## aluminum nitride (AlN), nearest-neighbor Sc_Al–Nᵢ pair, charge +2, spin 1/2, about Cs symmetry, nucleus: Al with 4 N at 1.85 to 1.95 Å, 4.49 Å from the atom with the most spin, mean of 2 alike
PBEsol on HSE06 geometries results
quadrupole coupling constant CQ(²⁷Al): -6.69 MHz
atomic spin population (Voronoi partitioning): 0.002 electrons

## α-Al2O3 [R-3c], Pd on Al's site, charge -1, spin 1, about C3 symmetry, nucleus: Al with 6 O at 1.84 to 2.01 Å, 2.8 Å from the atom with the most spin, mean of 3 alike
DD-PBE0 on HSE06 geometries results
quadrupole coupling constant CQ(²⁷Al): -1.70 MHz
atomic spin population (Voronoi partitioning): -0.003 electrons

## polar orthorhombic hafnium oxide [Pca2₁], nearest-neighbor Al_Hf–Ta_Hf pair, charge -1, spin 1/2, about C1 symmetry, nucleus: Al with 6 O at 1.89 to 2.10 Å, part of the defect, 3.73 Å from the atom with the most spin
r²SCAN on HSE06 geometries results
remark: the electron may be partly the host's own; the sign means little, as η is near 1
quadrupole coupling constant CQ(²⁷Al): 2.12 MHz

## silicon (Si), nearest-neighbor Al_Si–Au_Si pair, charge 0, spin 1, about C3v symmetry, nucleus: Al with 3 Si at 2.43 Å and 1 Au at 2.56 Å, part of the defect, 2.56 Å from the atom with the most spin
DD-PBE0 on HSE06 geometries results
remark: the ground state is unsure
quadrupole coupling constant CQ(²⁷Al): 16.7 MHz
atomic spin population (Voronoi partitioning): 0.030 electrons

## alpha-quartz germanium dioxide, nearest-neighbor Al_Ge–Si_Ge pair, charge +1, spin 1, about C1 symmetry, nucleus: Al with 4 O at 1.68 to 1.84 Å, part of the defect, 1.84 Å from the atom with the most spin
HSE results
quadrupole coupling constant CQ(²⁷Al): -18.0 MHz
asymmetry parameter η: 0.36
atomic spin population (Voronoi partitioning): -0.018 electrons
PAW-sphere s spin population of the atom: -0.006 electrons
spin-up minus spin-down p occupation in the atom's PAW sphere: -0.013 electrons
Nd↑ − Nd↓ in the atom's PAW sphere: -0.003 electrons

## gallium nitride (GaN), nearest-neighbor Al_Ga–Ca_Ga pair, charge 0, spin 1/2, about C1 symmetry, nucleus: Al with 4 N at 1.84 to 1.91 Å, part of the defect, 5.34 Å from the atom with the most spin
PBEsol on HSE06 geometries results
quadrupole coupling constant CQ(²⁷Al): -3.77 MHz
atomic spin population (Voronoi partitioning): 0.000 electrons